1. BaAg2GeS4 [I222, #23]: HSE06 computed band-gap energy 1.7 eV; vs expt.: BaAg2GeS4 (tetragonal, I-42m): band gap 2.12 eV
2. MgAu2S4 [I41/a, #88]: HSE06 computed band-gap energy 1.4 eV
3. CAsO3 [R-3m]: HSE06+D3 computed band-gap energy 2.3 eV
4. LaNiZnGa2 [I-4m2, #119]: HSEsol computed band-gap energy 0.0 eV
5. RbK2NaBr4 [P2/m, #10], at the lattice parameters of RbK2NaI4: HSE06 computed band-gap energy 4.8 eV
6. pyrophyllite dehydroxylate (Al2Si4O11): r²SCAN+D3(BJ) computed band-gap energy 5.0 eV
7. NaAcSbH [P-6m2, #187], under uniaxial strain of +2% in the [0001] direction, other dimensions fixed: DSH+SOC computed band-gap energy 1.5 eV
8. K2Sn2Se5S [P1, #1]: HSE06 computed band-gap energy 1.9 eV
9. LaFCl2 [P63/mmc, #194]: OFR2 computed band-gap energy 4.3 eV
10. SrMgO2 [I41/amd, #141]: PBEsol+D3(BJ) computed band-gap energy 3.3 eV
11. GaAl3SbAs3 [R3m], -2.4% uniaxial strain along [1-100]: mBJ computed band-gap energy 0.8 eV
12. NbW3MoC5 [P3m1]: rSCAN computed band-gap energy 0.0 eV